Computed values

GGA-PBEsol gives the (010) Al2InN3 surface (space group #44) (14.6 Å film) an E_surf of 2.29 J m-2.